When the reaction C4H10N* → C4H9* + HN* at a full inhibitor layer of butylamine (bound by BuNH2 → C4H10N* + ½ H2; 6.1 per nm²) on bare Cu(111) (1.48 nm² cell) is calculated with transition-state theory on r²SCAN+rVV10 (remark: this method missed its lab check on layers' densities and losses; the product can fall back, so it assumes a further step that takes 1 s; the products may lie far above their lowest places; with estimated vibrations), the lg(r_net / s⁻¹) per site, competing pathways excluded, T = 150 °C is -16.6, the lg(r_net / s⁻¹) per site, competing pathways excluded, T = 250 °C is -13.4, the lg(r_net / s⁻¹) per site, competing pathways excluded, T = 350 °C is -11.3 and the lg(r_net / s⁻¹) per site, competing pathways excluded, T = 450 °C is -9.7. We ran transition-state theory with Eckart tunneling on ωB97M-V//ωB97X-D3(BJ) on the gas-phase ligand exchange SiH(CH3)3 + Al(CH3)3 → Si(CH3)4 + AlH(CH3)2 (remark: not checked against measurements) and found that its base-10 logarithm of the high-pressure-limit probability of reaction per collision at 100 °C is -19.3, its base-10 logarithm of the high-pressure-limit probability of reaction per collision at 200 °C is -16.5, its base-10 logarithm of the high-pressure-limit probability of reaction per collision at 300 °C is -14.7 and its base-10 logarithm of the high-pressure-limit probability of reaction per collision at 400 °C is -13.3. We ran r²SCAN+rVV10//rev-vdW-DF2 on the elementary step cyclo[CH2CH2CH2CH2CH2CH2CH2CH]* → cyclo[CH2CH2CH2CH2CH2CH2CHCH]* + H* over Si-terminated IrSi(011) (lattice parameters b < a < c) (remark: not checked against measurements) and found that its reaction energy with each species adsorbed separately is 0.13 eV. When the Rh-Rh contact between fcc (111) faces with interfacial S at 12.4 at/nm² (sequence given from the bottom, parallel close-packed rows, twinned leads) is calculated with r2SCAN (remark: this method missed its lab check; an idealized interface; the parted faces rebuild; it has moments that may be an artifact; a lower structure may exist), the smallest work of separation among the possible fracture planes is 0.81 J/m2. When P42/nmc tetragonal HfO2 containing 12.5% aluminum and 12.5% tantalum on the metal sites (fully relaxed Hf24Al4Ta4O64 supercell, one special quasi-random structure) is calculated with r²SCAN+rVV10 (remark: not checked against measurements; the tetragonal cell is distorted, and is tetragonal only on average), the bulk modulus K (VRH) is 177 GPa and the VRH shear modulus is 56 GPa. We ran binary-encounter-Bethe (BEB) theory on Hartree-Fock orbitals with an ωB97M-V threshold on gaseous AsH2(tBu) (name: (tert-butyl)arsine) (remark: not checked against measurements) and found that its total cross section for ionization by electron impact at 70 eV is 15.2 Å², its total cross section for ionization by electron impact at 100 eV is 14.6 Å², its total cross section for ionization by electron impact at 200 eV is 11.3 Å², its total cross section for ionization by electron impact at 500 eV is 6.48 Å² and its total cross section for ionization by electron impact at 1000 eV is 3.89 Å². When an isolated Si⁰–Bi⁰ atom pair (lowest state found, referenced to the free atoms) is calculated with scalar-relativistic Hartree-Fock (remark: not checked against measurements), the interaction potential at an internuclear distance of 0.6 Å is 988.2 eV, the interaction potential at an internuclear distance of 0.7 Å is 601.8 eV, the interaction potential at an internuclear distance of 0.8 Å is 371.3 eV and the interaction potential at an internuclear distance of 0.9 Å is 231.9 eV. We ran HSE06 on r²SCAN geometries on an O atom (bonded to 1 In, 2 Ga and 1 Zn; 3.06 Å from the defect) at an O vacancy holding one H (charge +1; as H on metal; the missing O was bonded to 2 Ga and 1 Zn; nearest metals Ga at 1.9 Å, Zn at 1.9 Å, Ga at 2.4 Å, Ga at 2.4 Å and Ga at 3.4 Å) in amorphous multicomponent oxide with In, Ga and Zn cations in a mole ratio of 2:1:1 (remark: such values missed their lab check; a learned potential made the glass) and found that its ¹⁷O C_Q is -1.65 MHz. We ran transition-state theory on r²SCAN+rVV10 on the reaction Ru(dmbd)(CO)3 → Ru(CO)3* + dmbd* (Ru(dmbd)(CO)3 = tricarbonyl(2,3-dimethylbutadiene)ruthenium) at a full inhibitor layer of acetylacetone (enol) (bound by Hacac → C5H7O2* + ½ H2; 3.4 per nm²), less one molecule per cell, on bare TiN(100) (1.78 nm² cell, gas at 10 Pa) (remark: not checked against measurements; from a constrained structure, not a true saddle; its electronic state is in doubt; the final products' energy is unknown; with estimated vibrations) and found that its lg(r_net / s⁻¹) per site, competing pathways excluded, T = 150 °C is -28.1, its lg(r_net / s⁻¹) per site, competing pathways excluded, T = 250 °C is -23.4 and its lg(r_net / s⁻¹) per site, competing pathways excluded, T = 350 °C is -20.2. When substitutional W on the Ga site (WGa) in Al7 Ga1 N8 (No. 8) (alloy with ordered site occupancies) is calculated with r2SCAN, the d_min(W–N), q = +3 is 1.88 angstrom, the W displacement from the ideal lattice site, charge state +3 is 0.04 angstrom, the d_min(W–N), q = +2 is 1.92 angstrom, the W displacement from the ideal lattice site, charge state +2 is 0.10 angstrom, the d_min(W–N), q = +1 is 1.98 angstrom and the W displacement from the ideal lattice site, charge state +1 is 0.18 angstrom. We ran LAK on r²SCAN geometries on an O atom (bonded to 1 Ga and 3 Zn; 2.74 Å from the defect) at an O vacancy holding one H (charge +1; as H on metal; the missing O was bonded to 2 In and 2 Zn; nearest metals Zn at 1.9 Å, In at 2.0 Å, In at 2.4 Å, Zn at 2.5 Å and Zn at 3.8 Å) in amorphous InGaZnO4 (a-InGaZnO4) (remark: such values missed their lab check; a learned potential made the glass; the sign means little, as η is near 1) and found that its ¹⁷O C_Q is 3.44 MHz. When *SiF2N(CH3)2 → *N(CH3)2 + *SiF2 on the Si-terminated (10-12) facet of NbSi2 is calculated with optB88-vdW//rev-vdW-DF2 (remark: the same calculation in rev-vdW-DF2 missed its lab check), the E_a from the adsorbed reactant is 0.99 eV. We ran harmonic transition-state theory on rev-vdW-DF2 on the elementary step cyclo[CCCHCHCH]_ads → CCHCHCHC_ads at the Al/Ir-terminated IrAl(110) surface (remark: this method missed its lab check on barriers; the barrier may be too low, as DFT didn't follow the whole path) and found that its decadic logarithm of the forward rate coefficient in s⁻¹ at 200 °C is 4.7, its decadic logarithm of the forward rate coefficient in s⁻¹ at 300 °C is 6.2, its decadic logarithm of the forward rate coefficient in s⁻¹ at 400 °C is 7.2 and its base-10 logarithm of the reverse reaction rate constant in s⁻¹ at 300 °C is 3.2. When a Ni-on-Al antisite defect (NiAl) in Al3 Ni2 (No. 164) (Al 1a site) is calculated with PBEsol + defect scattering theory (remark: not checked against measurements), the direction-averaged residual resistivity per atomic percent in the dilute limit is 17.3 μΩ cm per at.%. When polar orthorhombic ZrO2 (space group Pca2₁) ((101) thin film under +3% biaxial strain) is calculated with r²SCAN+rVV10, the average Z*_Born(Zr) is 5.38 e and the average Z*_Born(O) is -2.69 e. When the reaction HfCp(NMe2)3 → Hf(C5H5)(NMe2)2* + NMe2* (HfCp(NMe2)3 = (cyclopentadienyl)tris(dimethylamido)hafnium) at a full inhibitor layer of hexanethiol (bound by HexSH → C6H13S* + ½ H2; 5.7 per nm²) on bare Ru(0001) (1.57 nm² cell, gas at 10 Pa) is calculated with transition-state theory on r²SCAN+rVV10 (remark: not checked against measurements; a structure isn't fully relaxed; a surface atom is drawn up, over an unknown barrier; from a constrained structure, not a true saddle; the inhibitors move aside, over an unknown barrier; with estimated vibrations), the log₁₀ of the Arrhenius prefactor for the surface reaction starting from the adsorbed state, in s⁻¹, at 250 °C is 8.4 and the log10 of the rate constant from the adsorbed state in s⁻¹ at 250 °C is -60.4. We ran r2SCAN on Ni impurity at the Sigma 3 (111) symmetric tilt boundary about [1-10] in bcc Mo (on the Mo site under the strongest compression, 1 solute/0.69 nm²) (remark: this method missed its lab check) and found that its energy change on moving the solute from a substitutional site in bulk Mo to the segregation site is -1.59 eV. When CH3NH* dissociation to CH2NH* + H* on the NiAl(110) surface exposing both Al and Ni is calculated with harmonic transition-state theory on RPBE//rev-vdW-DF2, the decadic logarithm of the forward rate coefficient in s⁻¹ at 200 °C is 0.8, the decadic logarithm of the forward rate coefficient in s⁻¹ at 300 °C is 2.8, the decadic logarithm of the forward rate coefficient in s⁻¹ at 400 °C is 4.3 and the log10 of the reverse rate coefficient in s⁻¹ per surface site at 300 °C, for unit coverages of the reacting species is 7.9. When an adlayer of atomic H on Al/Cu-terminated θ-CuAl2(101) (1.41 nm² cell) is calculated with rev-vdW-DF2 (remark: not checked against measurements; the surface itself rearranges; lies above a mixture of thinner and denser layers in rev-vdW-DF2), the adlayer formation energy per adsorbate at 10.7/nm², with gas-phase H2 as the reference state is -0.08 eV and the adlayer formation energy per adsorbate at 12.8/nm², with gas-phase H2 as the reference state is -0.09 eV. When NH3 + GeH2(GeH3)2 → GeH4 + GeH2(NH2)(GeH3) (in water) (un-ionized molecules at 1 M in pure water, without explicit solvation) is calculated with ωB97M-V/SMD//B3LYP-D4 (remark: checked against only a few measurements), the ΔG of reaction (25 °C) is 37.1 kJ/mol and the ΔE_elec of reaction is 46.2 kJ/mol. When N interstitial inside the layer of free-standing monolayer 2H-WS2 is calculated with dielectric-dependent range-separated hybrid r²SCAN (remark: the same atoms are lower as another defect; such values missed their lab check), the ε(1+/0) − E_v is 0.34 eV, the E_c − ε(1+/0) is 2.58 eV, the Fermi-level position of the +1/0 charge-state transition, with the vacuum level as zero is -6.09 eV, the ε(0/1-) − E_v is 2.06 eV, the E_c − ε(0/1-) is 0.87 eV and the Fermi-level position of the 0/-1 charge-state transition, with the vacuum level as zero is -4.38 eV. When the aqueous reaction Si(OSiH3)2(OH)-NHSiH3 + H2O (Si-N bond cleavage, silicon oxynitride cluster model) (associative mechanism, in pure water, 3 extra water molecules treated explicitly) is calculated with ωB97M-V/SMD//B3LYP-D4 (remark: this method missed its lab check; ωB97M-V's Si-N barriers are far below those from measured etch rates), the Gibbs free energy of activation ΔG‡ at 25 °C for the greatest climb from the reactants or any previously reached minimum is 83.1 kJ/mol and the log10(k_Eyring/s⁻¹) per bond at 25 °C in pure water is -1.8. When an O atom (bonded to 1 In and 3 Zn; 3.69 Å from the defect) at interstitial H (charge -1; as a hydroxyl; nearest metals Zn at 2.3 Å, Zn at 2.4 Å, In at 2.5 Å, In at 2.7 Å and In at 3.3 Å) in amorphous In-Ga-Zn oxide (In:Ga:Zn = 2:1:2) is calculated with r2SCAN (remark: such values missed their lab check; a learned potential made the glass; metals trap two of the electrons, and in HSE06 such forms are almost never as stable as charge +1; includes a lasting rearrangement of the glass), the ¹⁷O C_Q is -1.89 MHz and the asymmetry parameter of the nuclear quadrupole interaction is 0.56. We ran DD-r²SCAN on Ru in an interstitial position (Ru_i) in Ge (in the most stable geometry along its diffusion pathway) (remark: the same calculation in r2SCAN missed its lab check) and found that its principal value of the isotropic elastic dipole tensor, P, for q = 0 (positive = expansive) is 3.9 eV. When interstitial Ru in monoclinic HfO2 (P21/c) (charge -1, spin 1/2, about C1 symmetry, nucleus: O with 3 Hf at 2.03 to 2.12 Å, 2.85 Å from the atom with the most spin) is calculated with HSE06 (remark: this charge is never the stable one), the net p-electron spin within the atom's projector augmented-wave sphere is 0.028 electrons. We ran binary-encounter-Bethe (BEB) theory on Hartree-Fock orbitals with an ωB97M-V threshold on gaseous SnI4 (name: tin tetraiodide) (remark: not checked against measurements) and found that its peak total electron-impact ionisation cross-section is 24.1 Å² and its electron energy E_max at peak ionization cross section is 54 eV. We ran r²SCAN+rVV10 on the reaction MoCl5 → MoCl4* + Cl* at a full inhibitor layer of butanal (bound by butanal → C4H7O* + H*; 3.8 per nm²), less one molecule per cell, on bare C54-TiSi2(001) slab (supercell area of 1.57 nm²) (remark: not checked against measurements; an unconfirmed saddle; other bonds change too; the inhibitors move aside, over an unknown barrier; the slab has a lower form) and found that its transition-state level, with the zero of energy at the separated reactants is -3.25 eV and its transition-state destabilization by the inhibitor (positive if raised), inhibited minus uninhibited surface at their respective best sites is 4.01 eV. We ran RPBE on a Ge dangling bond back-bonded to three Ge atoms near the GeO2/Ge(001) interface (model 2) (0.2 Å into the Ge from interface 2, total charge 0, reaction: Ge• + H2 → Ge-H + H) (remark: one path at one site in one model; the released atom ends up bonded, not free; not checked against measurements) and found that its initial-state energy, E_IS, with the lone neutral dangling bond and H2 in the gas phase as the energy zero is 0.50 eV, its energy at the top of the minimum-energy path relative to the unreacted neutral dangling bond and isolated H2 is 2.15 eV, its E_FS − E(DB⁰) − E(H2, gas) is 0.97 eV and its reaction energy from isolated reactants to isolated products is 1.93 eV. When the gas-phase DEA pathway of AsH2(SH) with AsH2⁻ as the ionic fragment and SH as the neutral fragment is calculated with PBE0-D3(BJ)//ωB97X-D3(BJ) (remark: not checked against measurements), the thermodynamic energy threshold E_thr at 0 K is 1.41 eV. We ran RPBE on rescaled r²SCAN geometries on F bound to the N vacancy in Hf1 N1 (No. 225) (remark: not checked against measurements) and found that its log₁₀(N_vac/N_host) for a trapped F fraction of 0.5 at T = 100 °C is -31.8, its log₁₀(N_vac/N_host) for a trapped F fraction of 0.5 at T = 400 °C is -18.3 and its log₁₀(N_vac/N_host) for a trapped F fraction of 0.5 at T = 800 °C is -12.1. We ran r²SCAN+rVV10 on a Mg atom (in Cl3HfMgO; bonded to O, and to 4 O of the surface) of the adsorbed product of the step Mg-O-H* + HfCl4 → Mg-O-HfCl3* + HCl (earlier: MgCp2 binds at O-H and loses Cp as CpH, then H2O replaces the grafted group's Cp with OH, releasing CpH) on α-cristobalite SiO2(101) with 4.9 single silanols per nm² (coverage 0.61 per nm²) (remark: the product may have lower forms) and found that its Mg–O bond length is 1.90 angstrom, its closest Mg–O contact distance to the surface is 1.87 angstrom, its distance from Mg to the farthest surface O atom bonded to it is 2.30 angstrom and its vertical position with respect to the top non-H surface atom prior to adsorption is 0.3 angstrom. When Sn-substituted anatase TiO2 (1 Sn on Ti sites per 8 formula units) ((101) film at -2% biaxial strain, space group Cm, the ideal anatase cell's axes, single domain at 0 K and fixed strain) is calculated with PBEsol (remark: the same calculation in r2SCAN+rVV10 missed its lab check), the lowest principal value of the static dielectric constant κ is 22.0, the median eigenvalue of the static permittivity tensor ε_s is 39.8 and the maximum principal static relative permittivity is 68.0.